Formula  Space group  Case  Functional  Remark  Result
(001) monoclinic BeP₂ surface  C2/c, no. 15  slab thickness = 7.5 Å  r²SCAN  -  computed direct band gap 0.945 eV
SrIn2P2  R-3m  -  GGA-PBEsol  -  computed direct band gap 0.219 eV
rhombohedral ZnAlAsSe  R3m, no. 160  -  HSE12s  -  computed direct band gap 2.516 eV; reciprocal of the direction-averaged inverse hole effective mass 0.284 m₀
AlB2P2As  I-4m2  -  MVS  -  computed direct band gap 1.057 eV
GaTaO4  Pna21  -  TM  -  computed direct band gap 3.418 eV
(112̄0) rhombohedral PbSnPo₂ surface  R3̄m, no. 166  slab thickness = 9.2 Å  HSE  -  computed direct band gap 0.810 eV
AuInTe2  Pccm  sheet, 1 layer  HISS  -  computed direct band gap 3.175 eV
(101) tetragonal MgLa₂P₂ surface  P4/mbm, no. 127  slab thickness = 10.6 Å  HSE12s  doubtful: the gap is so narrow that the bands may be crossed or inverted  computed direct band gap 0.165 eV
(111) cubic Ba₂OsH₆ surface  Fm3̄m, no. 225  slab thickness = 18.4 Å  GGA-PBEsol  -  computed direct band gap 1.769 eV
(110) tetragonal Cs₅HBr₄ surface  I4/mmm, no. 139  slab thickness = 10.7 Å  GGA-PBEsol  -  computed direct band gap 2.791 eV
tetragonal InAl₄Sb₅  I4̄m2, no. 119  -  HSE  -  computed direct band gap 1.634 eV
(010) monoclinic BaN₆ surface  P2₁/m, no. 11  slab thickness = 6.5 Å  MS1  -  computed direct band gap 4.250 eV